r2SCAN+rVV10 run on TiAu2Cs2Te4 [P42/mcm] finished: magnetic moment per atom = 0.0 Bohr magnetons per atom
r2SCAN+U run on Mn8GdSr7Se8O48 [P1] (remark: the magnetic order is undecided) finished: magnetic moment per atom = 0.1 Bohr magnetons per atom